First-principles data

Calculations on BeZnSi2P4 [I-4] with r²SCANh (remark: without LO-TO splitting) yield a highest zone-center phonon of 563 cm-1.

With isotropic Eliashberg theory in r²SCAN, we obtain for Ba3Sn2N2 [P2_1/m, monoclinic] a superconducting temperature by isotropic Eliashberg theory of 0.0 K.

With r²SCAN+U, we obtain for Bi2Fe2Ga2O9 [Pbam] a shear modulus of 53 GPa and a Young's modulus of 134 GPa.

Calculations on ordered Cs0.5Rb0.5O [P-62m, hexagonal] with a thermal average over PBEsol's bands (fitted to HSE06's) yield an electrons' conductivity mass on HSE06's bands of 0.765 mₑ.